DFT results

Compound, Symmetry, System, Functional, Remark, Work function [eV]
C₆Hf₃Nb₂Ta(010) surface, "C2/m, #12", 9.6 Å thin film, BEEF-vdW, -, 3.9
In₄Sn(001) surface, "P4/nbm, #125", 13.1 Å thin film, r²SCAN, -, 4.0
LaNi2Zn5, -, "(010) film, about 7 Å thick (on the ordered crystal's own axes), with Hg for the outermost Zn", optB88-vdW, -, 4.2
Mg2FeGa3, P63/mmc, "(10-10) surface, 9.0 Å film", LDA, -, 3.7
AgAuCuSn(100) surface, "P2₁/m, #11", 10.2 Å thin film, HSE06, -, 4.4
As₂BaIr₂(100) surface, "I4/mmm, #139", 4.0 Å thin film, PBEsol, -, 4.4
N₃VZr₂(010) surface, "Immm, #71", 4.5 Å thin film, PBEsol, -, 2.7
TiMo2, -, "(110) film, about 11 Å thick, with Al for the outermost Ti", HSE12s+SOC, -, 4.5
La₂Mg₄PdPt(010) surface, "Amm2, #38", 10.7 Å thin film, r²SCAN, -, 3.2
Hf2TaSSe5, -, "neutral S-on-Se antisite (site 2 of 5) in a sheet, 27-atom cell", HSE06, -, 4.9
As₂Ba₅(001) surface, "C2/c, #15", 8.6 Å thin film, PBEsol, -, 2.5
Ga₃Nb₄V(100) surface, "I4/mcm, #140", 10.1 Å thin film, HISS, -, 4.2
AlIrRuTi(110) surface, "F4̄3m, #216", 6.4 Å thin film, r2SCAN+SOC, -, 4.7
Ir₄NiRh₅(110) surface, "P4/mmm, #123", 5.7 Å thin film, HSE06, doubtful, 5.0
AlCu₆(112̄0) surface, "R3̄m, #166", 5.2 Å thin film, HISS, doubtful, 4.2
Y6BiSe5, C2/m, "(010) surface, 18.4 Å film", HSE06, -, 2.7
Mo₂SSe₂Te, -, "Sb incorporated on the Se sublattice (site 2 of 2) in a sheet, 1-in-12 replacement", HSE06, doubtful, 4.9
NiAgAl2, P4/mmm, "(110) surface, 8.2 Å film", PBEsol, -, 4.7
C₄MoTi₂V(112̄0) surface, "R3m, #160", 4.5 Å thin film, PBEsol, -, 4.2
La2AuGe, P4/mmm, "(110) surface, 10.3 Å film", r2SCAN+SOC, -, 3.4
Cu₅PdY₆(010) surface, "Cmmm, #65", 21.8 Å thin film, r²SCAN, -, 3.2
MgAu4CuAl2, R-3m, "(10-10) surface, 6.4 Å film", PBEsol, "doubtful: the cells may differ in a second way, such as a distortion that only some of them made, so their differences needn't come from the stated change", 4.5
AlO₆Ta₂(001) surface, "P4₂/mnm, #136", 4.5 Å thin film, vdW-DF2, "doubtful: a missing or small moment may come from starting with too little spin, or none", 4.9
Hf₄N₄V(100) surface, "I4/m, #87", 13.8 Å thin film, HSE06, -, 2.5